Calculated properties

Formula & Symmetry & System & Method & Remark & Total spin magnetic moment of the cell [μB] & Highest spin magnetic moment among all atomic sites [μB] \\
\hline
2H-silicon carbide & P6$_3$mc & neutral C monovacancy (VC), biaxial ε$_∥$ = +1.5% on (0001), 36 atoms/cell & HSE06 & doubtful & 0.500 & 0.104 \\